DFT results

## IrRh2Sn (I4/mmm), Ir-site Ag, substituted fraction x = 1/8
DFT-PBEsol results
N(E) within ~0.4 eV of E_F: 0.853 states/eV per atom

## CaF2-type CoSi2, Si-site Ga, substituted fraction x = 1/16
DFT (LDA) results
N(E) within ~0.4 eV of E_F: 0.416 states/eV per atom

## Hf2CN (R-3m)
DFT (r2SCAN) results
N(E) within ~0.4 eV of E_F: 0.197 states/eV per atom

## LiFeP (P4/nmm)
DFT (LDA) results
N(E) within ~0.4 eV of E_F: 0.540 states/eV per atom

## Rh2CdSn (Fm-3m), neutral vacant Cd site, simulation box of 32 atoms
DFT-PBEsol results
remark: doubtful
N(E) within ~0.4 eV of E_F: 0.407 states/eV per atom

## LaPd2Ge2 (I4/mmm)
DFT-PBEsol results
N(E) within ~0.4 eV of E_F: 0.576 states/eV per atom

## MoReS2Te2 (Imm2), neutral vacant Mo site, simulation box of 24 atoms
DFT-PBEsol results
N(E) within ~0.4 eV of E_F: 0.439 states/eV per atom

## PdNiSi2 (Pmn2_1), neutral vacant Si site (site 2 of 2), simulation box of 32 atoms
DFT (r2SCAN) results
N(E) within ~0.4 eV of E_F: 0.261 states/eV per atom

## Pb3C2Ge (P3m1), C-site B (site 2 of 2), 12.5% B doping
DFT (r2SCAN) results
N(E) within ~0.4 eV of E_F: 0.171 states/eV per atom

## SrRuO3 (Cmcm)
DFT (LDA) results
N(E) within ~0.4 eV of E_F: 0.697 states/eV per atom

## Pt2GeSi (Pmc2_1), Si-site Zn, substituted fraction x = 1/8
DFT-PBE results
N(E) within ~0.4 eV of E_F: 0.257 states/eV per atom

## BaCaPd4As4 (I4/mmm)
WC results
N(E) within ~0.4 eV of E_F: 0.447 states/eV per atom

## RuO2 (P4_2/mnm), Ru-site Bi, 12.5% Bi doping
DFT-PBE results
N(E) within ~0.4 eV of E_F: 0.630 states/eV per atom

## Ta2W2CN (P2/m)
DFT (r2SCAN) results
N(E) within ~0.4 eV of E_F: 0.428 states/eV per atom

## Mo3B (Cmcm), B-site C, substituted fraction x = 1/6
DFT (r2SCAN) results
N(E) within ~0.4 eV of E_F: 0.603 states/eV per atom

## NaCl-type ThN
PBEsol+SOC results
N(E) within ~0.4 eV of E_F: 0.453 states/eV per atom